Computed values

formula, space group, functional, calculated bandgap energy [eV]
CsSnI3, P4/mbm, HSE06, 0.71
Ca3Pd15Bi2, #194, BEEF-vdW, 0.00
Ba4Zn3GeF16, #1, HSE06, 5.72
Mn5As3, Imm2, r2SCAN, 0.00
LiMg4GaF12, I41md, HSE06, 8.48
Re4RuC3, #187, r2SCAN, 0.00
ordered Mg0.5Cd0.25Zn0.25Te, #82, HSE06, 2.53
Li2Ca2IF5, #129, HSE06, 5.16